First-principles data

compound & space group & method & result \\
\hline
triclinic C$_{10}$H$_{10}$Br$_4$I$_2$N$_2$O$_2$U & P$\bar{1}$ & r2SCAN+rVV10 & energy of formation -0.4 eV/atom \\
monoclinic NbNi$_2$Pt$_2$ & C2/c & r2SCAN meta-GGA & reflectance (450 nm) 61 %; reflectance (550 nm) 62 %; reflectance (633 nm) 62 %; reflectance (650 nm) 62 % \\
triclinic C$_{17}$H$_{15}$N$_3$ & P$\bar{1}$ & r2SCAN+rVV10 & hole mass (at 12° from a) 12 m_e; hole mass (at 12° from c) 20 m_e; hole mass (at 13° from the normal to the ac plane) 25 m_e \\
orthorhombic ErScS$_3$ & Pnma & r2SCAN meta-GGA & hole mass (along b) 0.29 m_e; hole mass (along c) 1.4 m_e; hole mass (along a) 2.2 m_e \\